Computed values

Q: What does HSE06 give for a (010)-oriented surface of diiridium trisulfide (space group Pbcn) (12.0 Å thin film)?
A: The ionization potential (IP) is 5.87 eV.

Task: estimate the rVV10 result for a 2D form of SrTl2O2 (space group R-3m) (1-layer).
Answer: ionization potential (IP) 5.21 eV

Q: What does vdW-DF-C09 give for a (101)-oriented surface of lanthanum orthotantalate (space group I41/a) (4.9 Å thin film)?
A: The ionization potential (IP) is 6.71 eV.

Task: estimate the TASK result for the (11-20) surface of KRhSe2 (space group P-3m1) (9.6 Å film).
Answer: ionization potential (IP) 3.33 eV

Task: estimate the HSE06 result for a film, in (11-20) orientation, of MgTi3O6 (approximately 8 Å thick, indexed in the ordered unit cell, with C on the outermost O sites).
Answer: ionization potential (IP) 5.33 eV

Q: What does PBEsol give for a (11-20)-oriented surface of ordered Na0.5Li0.5BeP (space group P-3m1) (9.1 Å thin film)?
A: The ionization potential (IP) is 4.59 eV.

Q: What does TASK give for a 2D form of YHBrI (space group R3m) (1-layer) (remark: doubtful)?
A: The ionization potential (IP) is 6.66 eV.

Task: estimate the vdW-DF2 result for the (11-20) surface of layered LiRhO2 (space group R-3m) (4.6 Å film).
Answer: ionization potential (IP) 4.65 eV